Computed values

Within vdW-DF-cx+SOC, HgMnF6 in C2/m is found to have a largest atomic spin magnetic moment of 2.672 μ_B and a magnitude of the largest atomic orbital magnetic moment of 0.030 μ_B.

Within TPSSh, triclinic Fe2P2N3Br3 in P1, no. 1 is found to have a largest atomic spin magnetic moment of 3.418 μ_B.